Simulation summary

At the DFT-HSE06 level, a (100)-oriented film of Zr2PdH2 (about 8 Å thick) shows a WF of 3.85 eV.

According to DFT-PBEsol, CdZn5SeTe5 (Cm, monoclinic) has a lattice parameter along the a axis of 15.97 Å, a unit cell dimension b of 4.280 Å and a lattice constant c of 10.20 Å.

According to r2SCAN+rVV10, ordered GaAs0.625Sb0.375 (P-4, tetragonal) has a calculated largest gap near E_F of 0.546 eV and a calculated gap between the highest occupied and lowest unoccupied levels of 0.546 eV.

According to DFT-HSE06, a substitutional Y impurity at the Ba site (8-fold site) in Ba2Sc2O5 (P4/mmm, tetragonal) (1 in 8) (remark: doubtful) has a net magnetic moment of the simulation cell (spin only) of 0.500 μB and a largest single-site spin moment (m_max) of 0.019 μB.

According to DFT-r2SCAN, a (100)-oriented surface of strontium trisulfide (SrS3) (P-42_1m, tetragonal) (10.0 Å film) has a surface energy per unit area of 0.43 J/m2.

At the DFT-PBEsol level, a neutral Ru monovacancy (site 1 of 2) in Ca2Ru2O7 (Imma, orthorhombic) (44-atom cell) shows a D(E) averaged from about 0.4 eV below to about 0.4 eV above E_F of 0.578 states/eV per atom, a spin polarization ratio near the Fermi energy of 13.05 %, a net magnetic moment of the simulation cell (spin only) of 4.736 μB and a largest single-site spin moment (m_max) of 1.153 μB.

At the DFT-PBEsol level, a (10-10)-oriented film of Cu7Zn2 (about 12 Å thick, with Ag for the outermost Cu) shows a D(E) averaged from about 0.2 eV below to about 0.2 eV above E_F of 0.356 states/eV per atom.

At the AM05 level, the (101) surface of W2Co (I4/mcm) (3.7 Å film) shows a WF of 4.11 eV.

According to DFT-HSE06, a (101) film of YNi2Cu4 (about 8 Å thick (on the ordered crystal's own axes), with Pd for the outermost Cu) (remark: doubtful) has a D(E) averaged from about 0.2 eV below to about 0.2 eV above E_F of 0.412 states/eV per atom.

According to OFR2, a substitutional Ge impurity at the Sb site (site 1 of 6) in In3Ga4AsSb6 (Cm, monoclinic) (1 in 18) has a calculated gap between the highest occupied and lowest unoccupied levels of 0.000 eV.

At the B1WC level, a neutral S vacancy in LiCNS (Pnma) (32-atom cell) shows a calculated largest gap near E_F of 4.721 eV and a calculated gap between the highest occupied and lowest unoccupied levels of 4.721 eV.

At the DFT (LDA) level, Mg2Y3Sc (P4/mmm, tetragonal) shows a D(E) averaged from about 0.2 eV below to about 0.2 eV above E_F of 1.555 states/eV per atom.

At the DFT-HSE06 level, a substitutional In impurity at the Ta site in nickel tantalate (NiTa2O6) (P4_2/mnm, tetragonal) (1 in 8) (remark: doubtful: it includes the strain energy of another functional's geometry) shows a substitution energy E_sub of 8.87 eV.

At the DFT (LDA) level, SnSi4C2Ge3 (Imm2, orthorhombic) (remark: doubtful) shows a D(E) averaged from about 0.2 eV below to about 0.2 eV above E_F of 0.132 states/eV per atom.

At the DFT-PBEsol level, a (11-20)-oriented surface of ordered Mg1.5Zn1.5La (R3m, rhombohedral) (7.5 Å film) shows a WF of 3.48 eV.

At the MACE-MPA-0 (machine-learned potential) level, Al2Ge2O7 (Fd-3m, cubic) shows a Poisson's ratio from the Hill-averaged bulk and shear moduli of 0.331, a polycrystalline longitudinal sound velocity of 8.095 km/s, a transverse elastic wave velocity in the polycrystal of 4.067 km/s and an elastic Debye temperature θ_D of 643.0 K.